Calculations on a free-standing (-111) film of 6 cation layers cut from monoclinic (P21/c) Hf0.5Zr0.5O2 (Hf and Zr in alternate planes, bare, doped with 2 N for O and 1 O vacancy per 44 Å² cell, dopants in the middle layers) with PBEsol on r2SCAN+rVV10 geometries (remark: not checked against measurements) yield a ΔE_sol (reactant NH3, product H2O) of 2.943 eV per N and a size of the change in the vacuum-level discontinuity caused by doping of 0.25 eV.
Calculations on a free-standing (-111) slab of monoclinic (P21/c) HfO2 with 6 cation layers (bare, doped with 1 N for O and 1 F for O per 44 Å² cell, dopants in the outermost cation layer) with LDA on r2SCAN+rVV10 geometries (remark: not checked against measurements) yield a solution energy (taking up HF and NH3 and giving off H2O) of 0.916 eV per N and a dopant-induced shift in the vacuum-level step ΔE_vac (dopant side minus far side) of -0.40 eV.